- BaIrSiO<sub>6</sub> (P312, No. 149), uniaxially strained by -1% along [11-20]: r²SCAN D(E) averaged from about 0.2 eV below to about 0.2 eV above E<sub>F</sub> 0.196 states/eV per atom, spin polarisation of the electronic states near the Fermi level 64.89 %, maximum spin magnetic moment on a single atom 1.265 Bohr magnetons, E<sub>strain</sub> 0.681 meV per atom, uniaxial stress (tension positive) -1.580 GPa